Calculated properties

Within rev-vdW-DF2//r2SCAN+rVV10, the etch step *IrF2 + *F → IrF3(g) (the Ir is an adatom, and takes F from the terrace) on Ir(111) with its terrace covered by 1.0 F per nm² (periodic surface cell, 1.02 nm² in area) (remark: not checked against measurements; a higher saddle may lie on the way; the saddle may be that of another motion) is found to have an activation barrier of 0.15 eV and a reverse barrier (from the adsorbed products) of 0.46 eV.
Within HSE06-D3(BJ)//r2SCAN+rVV10 with a CCSD(T) cluster correction, the etch step (*O)SiF3 + HCOOH(g) → *OH + SiF3(OCHO)(g) (HCOOH breaking the last Si-O back bond; once the site has reacted with 2 HF) on amorphous SiO2 with 4.1 OH per nm² (at the Si that starts bonded to F at 1.56, F at 1.57, F at 1.57 and O at 1.60 Å, whose 1.60 Å bond breaks, 1.45 nm² cell) (remark: r2SCAN+rVV10 missed its lab check on barriers; a higher saddle may lie on the way; one patch of a glass that a learned potential made; one site of one small amorphous model; the saddle covers only a later part of the step; the surface is metastable, as it has a lower form) is found to have an activation barrier (from the adsorbed state) of 0.99 eV and a transition-state energy (relative to the separated reactants) of 0.41 eV.
The etch step *Hf + *OH + HF(g) → *Hf-F + H2O(g) (HF turning OH into H2O; once the site has reacted with 1 HF) on clean m-HfO₂(1̄11) (periodic surface cell, 1.31 nm² in area) was studied in r2SCAN+rVV10 (remark: not checked against measurements; no saddle was found; the barrier from the intact adsorbed state is unknown), where its activation barrier (from the start of the path) equals 0.00 eV and its overall barrier (largest rise from any state to a later one, desorption included) equals 0.85 eV.
Within r2SCAN+rVV10, the reaction Cl* + H* → HCl(g) (recombinative desorption) at neighbouring atoms of two dimers in one row (Si-Cl and Si-H) on otherwise bare Si(001)-(2×1) strained +3.0% in plane (slab model with a 2.51 nm² lateral cell) (remark: this method missed its lab check on barriers; a bare dimer is flat rather than buckled in some state; a lower path may exist; on this stretched face a flat dimer may be lower; the saddle may be that of another motion) is found to have an activation barrier of 2.60 eV, a reverse barrier (from the adsorbed products) of 0.05 eV and an overall barrier (largest rise from any state to a later one, desorption included) of 2.87 eV.
The reaction Ru(tmm)(CO)3 → Ru(tmm)(CO)2* + CO (Ru(tmm)(CO)3 = tricarbonyl(trimethylenemethane)ruthenium) on dimerized (100) face of Si₀.₅Ge₀.₅ (2×1 reconstruction, every dimer atom singly H-terminated) (1.22 nm² of surface per supercell) was studied in r2SCAN+rVV10 (remark: this method missed its lab check on barriers; one random arrangement of the alloy), where its activation barrier (from the adsorbed state) equals 1.72 eV and its transition-state energy (relative to the separated reactants) equals 1.29 eV.
Within rev-vdW-DF2//r2SCAN+rVV10, the reaction EtOH → OEt* + H* (by O-H scission, with the H going to the surface's N; EtOH = ethanol) on bare TiN(100) (1.16 nm² cell) (remark: r2SCAN+rVV10 missed its lab check on barriers) is found to have an activation barrier (from the adsorbed state) of 0.37 eV and a transition-state energy (relative to the separated reactants) of -0.40 eV.
The reaction Mo(C6H6)2 → Mo(C6H6)* + C6H6 at a full inhibitor layer of acetylacetone (enol) (bound by Hacac + OH* → C5H7O2* + H2O; 3.6 per nm²), less one molecule per cell, on a-Al₂O₃ (7.2 OH/nm²) (1.11 nm² of surface per supercell) was studied in HSE06-D3(BJ)//r2SCAN+rVV10 (remark: not checked against measurements; a lower path may exist; from a constrained structure, not a true saddle; one patch of a glass that a learned potential made; the constraint may raise the top; the slab has a lower form; the true top may be higher), where its activation barrier (from the adsorbed state) equals 2.67 eV.
The reaction P-O + NH3 → P-NH2 + H-O of one molecule with one P-O bond in P-doped silica glass (PSG, atomic P/Si = 1/8, Si₃₂P₄O₇₄ supercell) (for the bond with the lowest-lying transition state identified) was studied in r2SCAN+rVV10 (remark: barely checked against measurements; the glass is a bond-switching model; probably about 0.2 eV too low, to judge by coupled cluster on molecules; a higher saddle may lie on the way), where its activation barrier (from the molecule's lowest state beside the bond) equals 1.39 eV.